DFT results

Cd7MgAg16Si8S32 (110) in No. 8 | DFT (r2SCAN) | surface energy 0.28 J/m2
AlMoHf (213) in No. 74 | DFT (r2SCAN) | surface energy 2.34 J/m2
Pd15TiLa16Sb32 (110) in No. 121 | r2SCAN+rVV10 | surface energy 1.06 J/m2
BaGaAlS4 in Fddd, (131) surface | r2SCAN+rVV10 | surface energy 0.63 J/m2
Co20Ti3B6 (110) in No. 225 | DFT (r2SCAN) | surface energy 2.77 J/m2
Hf4BN2 (31-1) in No. 12 | DFT (r2SCAN) | surface energy 1.77 J/m2
MgAg3Au2 in R32, (01-12) surface | DFT (r2SCAN) | surface energy 1.08 J/m2
IrCaSi2 (131) in No. 63 | DFT (r2SCAN) | surface energy 1.25 J/m2
V3TiC2As2 (10-10) in No. 156 | DFT (r2SCAN) | surface energy 1.78 J/m2
Ag4BiIn3Se8O32 (31-1) in No. 12 | DFT (r2SCAN) | surface energy 0.37 J/m2
AuPd7 (110) in No. 225 | DFT (r2SCAN) | surface energy 1.71 J/m2
B2 CuPd (210) | DFT (r2SCAN) | surface energy 1.84 J/m2
AlNi2CoSi5 (10-2) in No. 15, spin polarisation off | DFT (r2SCAN) | surface energy 1.74 J/m2
ordered Mg0.6Hg0.4Se (30-1) in No. 5 | r2SCAN+rVV10 | surface energy 0.49 J/m2
ScZr2Ga2 in P4/mbm, (110) surface | DFT (r2SCAN) | surface energy 1.89 J/m2
HgK2GeTe4 (312) in No. 121 | r2SCAN+rVV10 | surface energy 0.39 J/m2
Ag7Ba8TlTe8F8 (112) in No. 119 | r2SCAN+rVV10 | surface energy 0.59 J/m2
PbY2O (112) in No. 122 | DFT (r2SCAN) | surface energy 0.71 J/m2
Al2SiS (102) in No. 122 | DFT (r2SCAN) | surface energy 0.89 J/m2
HfB12 (hafnium dodecaboride) in No. 225, (331) face | DFT (r2SCAN) | surface energy 2.80 J/m2
La16CuO16Se3S8 in Cm, (100) surface | DFT (r2SCAN) | surface energy 0.60 J/m2
TiHf3N (20-1) in No. 12 | DFT (r2SCAN) | surface energy 2.00 J/m2
MgTa2O6 (magnesium ditantalate) in No. 60, (311) face | DFT (r2SCAN) | surface energy 1.23 J/m2
delta-tantalum(III) nitride (100) in No. 225 | r2SCAN+rVV10 | surface energy 1.55 J/m2